With rev-vdW-DF2, we obtain for the reaction iPr-dad* → 2 CH3CH(CH3)NCH* on Al-terminated NiAl(100) (iPr-dad: 1,4-diisopropyl-1,4-diazabutadiene) a C-C distance in the transition state (breaking bond) of 2.03 Å, a magnitude of the transition state's imaginary frequency (rigid slab) of 344 cm-1, a net Bader charge on the adsorbate in the transition state of -2.55 e and a zero-point correction to the forward barrier of -0.04 eV.